formula, method, remark, result
amorphous Ge47Sb23Se30, r2SCAN with HSE06's shift, "a learned potential made the glass; this method failed a lab check: Tauc gap, between like materials", calculated Tauc band gap 0.312 eV
"amorphous BC (atomic ratio B:C = 5:95, density 3.399 g/cm³)", r2SCAN with HSE06's shift, a learned potential made the glass; this method failed a lab check: refractive index, index of refraction at 633 nm 2.626
Ca5La3Zr2 glass, r2SCAN meta-GGA, a learned potential made the glass, volumetric mass density 3.560 g/cm³; mean coordination number 12.2; mean bond distance 3.741 Å; ΔE_form 0.168 eV/atom
amorphous GeTeSe (atomic ratio Ge:Te:Se = 25:30:45), r2SCAN+rVV10, a learned potential made the glass, volumetric mass density 4.644 g/cm³; modulus of elasticity 16.2 GPa; mean coordination number 2.51; mean bond distance 2.485 Å; ΔE_form -0.0953 eV/atom
amorphous SiTeSe (atomic ratio Si:Te:Se = 18:69:13), r2SCAN+rVV10, a learned potential made the glass, volumetric mass density 4.862 g/cm³; modulus of elasticity 17.0 GPa; mean coordination number 2.46; mean bond distance 2.604 Å; ΔE_form -0.0134 eV/atom
"amorphous Si–Y–Al–B–O–N (18.4 at.% Si, 10 at.% Y, 9.2 at.% Al, 2.4 at.% B, 42 at.% O and 18 at.% N)", r2SCAN+rVV10, a learned potential made the glass, volumetric mass density 3.513 g/cm³; modulus of elasticity 116 GPa; average cation CN 4.61; mean bond distance 1.939 Å; ΔE_form -2.63 eV/atom
"amorphous Si–Zr–O (31.7 at.% Si, 1.7 at.% Zr and 66.7 at.% O)", r2SCAN with HSE06's shift, a learned potential made the glass, calculated Tauc band gap 5.97 eV; index of refraction at 633 nm 1.489
amorphous Si41Ca25B19Al15 oxynitride with 10% N, r2SCAN+rVV10, a learned potential made the glass, mean bond distance 1.896 Å; ΔE_form -2.85 eV/atom
amorphous ZrTaBN (atomic ratio Zr:Ta:B:N = 50:10:5:35), r2SCAN meta-GGA, a learned potential made the glass, volumetric mass density 7.504 g/cm³; ΔE_form -1.10 eV/atom
amorphous As5Te3Se2, r2SCAN with HSE06's shift, a learned potential made the glass, index of refraction at 1550 nm 3.747
"amorphous BN (atomic ratio B:N = 59:41, density 2.335 g/cm³)", r2SCAN meta-GGA, a learned potential made the glass, zero-frequency dielectric constant 7.66
amorphous SnSbSe (atomic ratio Sn:Sb:Se = 15:35:50), r2SCAN with HSE06's shift, a learned potential made the glass, index of refraction at 1550 nm 4.201
"amorphous In–Si–W–O (16.9 at.% In, 10.2 at.% Si, 6.8 at.% W and 66.1 at.% O)", r2SCAN+rVV10, a learned potential made the glass, volumetric mass density 5.523 g/cm³; modulus of elasticity 70.2 GPa; average cation CN 5.05; mean bond distance 1.965 Å; ΔE_form -2.25 eV/atom
"amorphous Al–Mg–Si–O (22.8 at.% Al, 15.2 at.% Mg, 4.2 at.% Si and 57.8 at.% O)", HSE06 hybrid DFT, a learned potential made the glass, calculated band gap including tail states 4.79 eV
amorphous SiC9 (density 3.077 g/cm³), r2SCAN+rVV10, a learned potential made the glass, modulus of elasticity 527 GPa; mean coordination number 3.72; mean bond distance 1.605 Å; ΔE_form 0.629 eV/atom; pressure (p) 9.6 GPa
"amorphous Si–Zr–Ti–O (18.3 at.% Si, 8.3 at.% Zr, 6.7 at.% Ti and 66.7 at.% O)", r2SCAN+rVV10, a learned potential made the glass, volumetric mass density 3.289 g/cm³; modulus of elasticity 88.2 GPa; average cation CN 4.71; mean bond distance 1.831 Å; ΔE_form -3.17 eV/atom
amorphous B60C35Si5 at 2.369 g/cm³, r2SCAN meta-GGA, a learned potential made the glass, zero-frequency dielectric constant 14.3
"amorphous La–Hf–O–N (36.3 at.% La, 3.6 at.% Hf, 57.1 at.% O and 3 at.% N)", r2SCAN with HSE06's shift, a learned potential made the glass, calculated Tauc band gap 3.81 eV; index of refraction at 633 nm 2.117
FeSiB glass (atomic ratio Fe:Si:B = 81:7:12), r2SCAN meta-GGA, a learned potential made the glass, volumetric mass density 7.220 g/cm³; mean coordination number 12.3; mean bond distance 2.511 Å; ΔE_form 0.0138 eV/atom
"amorphous Al–Sc–Ta–O (17.2 at.% Al, 10.6 at.% Sc, 8.8 at.% Ta and 63.5 at.% O)", a learned potential, -, volumetric mass density 4.772 g/cm³; atomic number density 81.21 atoms/nm³; average cation coordination 5.263
amorphous GeSbTeSe (atomic ratio Ge:Sb:Te:Se = 25:20:41:14), r2SCAN with HSE06's shift, "a learned potential made the glass; this method failed a lab check: Tauc gap, between like materials", calculated Tauc band gap 0.576 eV
amorphous GeSiTe (atomic ratio Ge:Si:Te = 21:40:39), r2SCAN with HSE06's shift, a learned potential made the glass, index of refraction at 1550 nm 3.908
amorphous Ti64N36, r2SCAN meta-GGA, a learned potential made the glass, volumetric mass density 4.817 g/cm³; mean coordination number 10.4; mean bond distance 2.586 Å; ΔE_form -1.22 eV/atom
amorphous InGeTeSe (atomic ratio In:Ge:Te:Se = 15:25:33:27), r2SCAN with HSE06's shift, a learned potential made the glass, index of refraction at 1550 nm 3.682
"amorphous Hf–La–Ba–O (26.9 at.% Hf, 6.3 at.% La, 1.7 at.% Ba and 65 at.% O)", r2SCAN+rVV10, a learned potential made the glass, volumetric mass density 8.456 g/cm³; modulus of elasticity 119 GPa; average cation CN 6.44; mean bond distance 2.223 Å; ΔE_form -3.73 eV/atom
amorphous Ta76Bi24 oxide, r2SCAN with HSE06's shift, a learned potential made the glass, calculated Tauc band gap 4.33 eV; index of refraction at 633 nm 2.142
"amorphous Ti–Pb–O (26.7 at.% Ti, 9.9 at.% Pb and 63.4 at.% O)", r2SCAN with HSE06's shift, a learned potential made the glass, calculated Tauc band gap 3.71 eV; index of refraction at 633 nm 2.412
"amorphous Si–Y–Al–O (22.1 at.% Si, 7.8 at.% Y, 5.7 at.% Al and 64.4 at.% O)", r2SCAN with HSE06's shift, a learned potential made the glass, calculated Tauc band gap 6.46 eV; index of refraction at 633 nm 1.624
amorphous GeTeSe (atomic ratio Ge:Te:Se = 18:69:13), r2SCAN+rVV10, a learned potential made the glass, volumetric mass density 5.290 g/cm³; modulus of elasticity 17.9 GPa; mean coordination number 2.48; mean bond distance 2.661 Å; ΔE_form 0.0373 eV/atom
"amorphous Ga–Sn–In–O (22.6 at.% Ga, 11.7 at.% Sn, 3.4 at.% In and 62.3 at.% O)", r2SCAN+rVV10, a learned potential made the glass, volumetric mass density 5.906 g/cm³; modulus of elasticity 126 GPa; average cation CN 5.11; mean bond distance 1.981 Å; ΔE_form -1.89 eV/atom
amorphous GeAsSbSe (atomic ratio Ge:As:Sb:Se = 11.5:24:11:53.5), r2SCAN+D3, a learned potential made the glass, calculated electronic gap not counting tail states 1.62 eV
amorphous GeTeS (atomic ratio Ge:Te:S = 16:50:34), r2SCAN+rVV10, a learned potential made the glass, volumetric mass density 4.443 g/cm³; modulus of elasticity 18.4 GPa; mean coordination number 2.37; mean bond distance 2.487 Å; ΔE_form -0.0621 eV/atom